wurtzite GaN (space group P63mc), Re on Ga's site, charge +3, spin 1/2, about Cs symmetry, nucleus: N with 1 Re at 1.87 Å and 3 Ga at 2.05 to 2.11 Å, 1.87 Å from the atom with the most spin, mean of 2 alike by PBEsol on HSE06 geometries → a_iso(¹⁴N) -1.15 MHz, dipolar hyperfine coupling T of ¹⁴N (A∥ = A_iso + 2T) 2.76 MHz, ¹⁴N nuclear quadrupole coupling constant -0.53 MHz, N↑ − N↓ in the atom's Voronoi cell 0.055 electrons
IrSi (iridium monosilicide) (space group No. 62), Ag diffusing by the vacancy mechanism, substitutional on the Ir site, paired with an Ir vacancy, b < a < c setting by PBEsol on r2SCAN geometries (remark: not checked against measurements; an upper bound; activation energies built on it missed their lab check) → migration energy along [010] 3.16 eV, upper-bound migration barrier for diffusion in the (001) plane 3.55 eV, upper bound on the 3D migration barrier 3.59 eV, maximum saddle-point energy of the dopant-moving jumps, with the lowest dopant–vacancy pair as zero 2.52 eV
H-covered Au(100) at a coverage of 0.7 H atoms/nm², starting from the clean surface, 1.34 nm² surface cell by RPBE//r2SCAN+rVV10 (remark: r2SCAN+rVV10 missed its lab check on level shifts) → vacuum level relative to the Fermi level 4.86 eV, change in work function from the unmodified surface 0.01 eV
reaction TiF4* → TiF3* + F* on Al-terminated γ-TiAl(110) precovered with 3.7 CH3CH(CH2)CH3 per nm², surface cell area 1.37 nm² by rev-vdW-DF2 (remark: the surface itself rearranges; may include a further rebuilding of the surface) → r(Ti···F) of the scissile bond in the transition structure 3.27 Å, rigid-slab imaginary frequency at the first-order saddle point, given as a positive number 26 cm⁻¹, net Bader charge of the adsorbate at the transition state -2.30 e, ΔE_ZPE‡ for the forward reaction -0.03 eV
Ge(100)-(2×1):H,SH (one of each per dimer, SH at the same end of every dimer in a row), band of the bend of GeH bonded to three Ge (2 modes per cell) at the reacting site after the step S-H* + MoO2Cl2 → S-MoO2Cl* + HCl, cell area 1.3 nm² by DFT-PBEsol (remark: not checked against measurements; the product may have lower forms; rough, from few k-points) → in-plane IR intensity per cell (x + y) 1100 km/mol
first intermediate in H3PO4-induced Si–O bond rupture in water for a Si(OH)F2–OSiH3 cluster representing SiO2, no further explicit waters, etchant at 1 mol/L, associative path; at this point: adduct by B3LYP-D4/C-PCM → interatomic distance r(Si-O) for the bond to the departing group 1.632 Å
α-cristobalite SiO2(101) slab with single (Q3) silanols at a coverage of 4.9 nm⁻², C atom (in C7H9O3Ru; bonded to 2 H and 2 C) of the adsorbed product of the step O-Ru(EtCp)* + O3 → O-Ru(EtCpO3)* (earlier: Ru(EtCp)(dmpd) binds at O-H and loses dmpd as Hdmpd; dmpd = 2,4-dimethylpentadienyl), θ = 0.61 nm⁻² by PBEsol ΔSCF on r2SCAN+rVV10 geometries (remark: not checked against measurements; the product may have lower forms) → core-level C 1s binding-energy shift (relative to C bonded to 2 H and 2 C in gaseous Ru(EtCp)(dmpd)) -0.20 eV
Rh(111) (clean), band of the scissor of NH2 bonded to N and Rh (one mode per cell) at the reacting site after the step N2H4 → NHNH2* + H* (N2H4 dissociates at a bond to H), cell area 1.0 nm² by r2SCAN+rVV10 (remark: such values missed their lab check in r2SCAN+rVV10; the product may have lower forms) → wave number (harmonic) 1590 cm⁻¹, ω_harm (D in place of H) 1172 cm⁻¹
N-covered Ru(10-10) at a coverage of 2.2 N atoms/nm², starting from the clean surface, 0.92 nm² surface cell by r2SCAN+rVV10 (remark: r2SCAN+rVV10's magnetism here may be an artefact) → mean Bader charge before modification of surface Ru bonded to 1 N of the added atoms -0.04 e, mean net atomic charge (Bader) after modification, surface Ru with 1 added N neighbors 0.27 e, d_bb(Ru–Ru), mean over intact back bonds, before modification, surface Ru bonded to 1 added N 2.633 Å, mean bond distance from surface Ru carrying 1 added N to its back-bonded Ru neighbors, intact bonds, after modification 2.668 Å
regular O atom near the interface of Al2O3 on cation-terminated In0.5Ga0.5As(001), 1.0 Å into the amorphous Al2O3 from interface 1, the upper cation-terminated (001) face of In0.5Ga0.5As against Al2O3, total charge +1, reaction: H in a bond of the channel → H on the interface's O by HISS (remark: one path at one site in one model; not checked against measurements) → activation barrier in the forward direction 0.49 eV, reverse barrier 1.64 eV, reaction energy (negative = exothermic) -1.15 eV
the reaction CH3N* → CH2N* + H* on Al-terminated D023-ZrAl3(110) by harmonic transition-state theory on RPBE//rev-vdW-DF2 → log10(k_1/s⁻¹), forward step, T = 200 °C 1.7, log10(k_1/s⁻¹), forward step, T = 300 °C 3.7, log10(k_1/s⁻¹), forward step, T = 400 °C 5.1, log10 of the reverse rate constant in s⁻¹ at 300 °C, per site at unit coverages 5.6
bare Si0.5Ge0.5(100), with buckled dimers (p(2×2)), N atom (in C2H6N; bonded to 2 C, and to Si of the surface) of reacted HfCp(NMe2)3 (split into C9H17HfN2 (on Ge) and C2H6N (on Si)), coverage 0.82 per nm² by r2SCAN on r2SCAN+rVV10 geometries (remark: one random arrangement of the alloy; other products may be lower) → initial-state Bader charge of N (no core hole) -1.57 e, Bader atomic charge q(N) in the core-hole final state, hole charge counted -1.35 e, screening electrons gained by the adsorbate with the core hole (Bader count, which overstates charge transfer) 0.19
amorphous phase of La2Si2O7, one H2 molecule, at one cell's bottleneck, in a ring of 2 La, 3 Si and 5 O atoms, centred 0.85 Å from the nearest atom of the undisturbed glass, closest contact H to O 2.03 Å by rev-vdW-DF2 on r2SCAN+rVV10 geometries (remark: not checked against measurements; a learned potential made the glass; bonds of the glass change) → gas permeation barrier, taken as the maximum insertion energy along the easiest path through the glass with respect to the free gas 1.11 eV, migration barrier from the lowest-energy site to the highest saddle point on the most favorable path through the glass 1.19 eV
gas-phase reaction Ti(CH3)Cl3 + CH3OH → Ti(CH3O)(CH3)Cl2 + HCl by PBE0-D3(BJ)//ωB97X-D3(BJ) (remark: the same calculation in ωB97M-V missed its lab check on transition metals' reaction enthalpies) → ΔH_rxn at 298 K -5.8 kJ mol⁻¹
amorphous 5:1:6 indium-gallium-zinc oxide, Zn atom (bonded to 4 O; 3.74 Å from the defect) (the higher in shift of 2 such) at interstitial H (charge -1; as a hydroxyl; nearest metals Zn at 2.5 Å, Zn at 2.6 Å, Ga at 2.7 Å, In at 2.7 Å and In at 2.8 Å) by DFT-r2SCAN (remark: not checked against measurements; a learned potential made the glass; it may ionize in a larger cell; metals trap two of the electrons, and in HSE06 such forms are almost never as stable as charge +1; includes a lasting rearrangement of the glass; without the cell's charged background, about 0.2 eV higher per unit of positive charge; with the core hole its sign may differ) → ΔE_B(Zn 1s, initial state) with respect to the pristine-film Zn average -0.03 eV, initial-state chemical shift of the Zn 1s XPS binding energy from the same atom's defect-free value 0.11 eV
baddeleyite-type hafnium oxide, Mg–vacancy complex (Mg_Hf–V_O), O sublattice position coordinated by 3 Hf atoms, mean separation 2.08 Å, total spin magnetization 0 μB (charge state +2), 1 μB (charge state +1) by DFT-r2SCAN (remark: one charge is never the lowest (negative U); such values missed their lab check) → E_rel (q = +1, from the q = +2 geometry) 3.79 eV